Computed values

MACE-MPA-0 (machine-learned potential) run on PtCuGa [P63/mmc] finished: K0 = 170 GPa
r²SCAN run on RaSnF6 [R-3], pressurized to 12 GPa finished: V/N = 13.0 Å^3/atom
PET-OMat-S (machine-learned potential) run on LaHfAu2Ga2 [P-6m2] finished: enthalpy of formation = -0.67 eV per atom
HSEsol run on Pt5ZnSe [P4/mmm] finished: theoretical VBM–CBM gap = 0.00 eV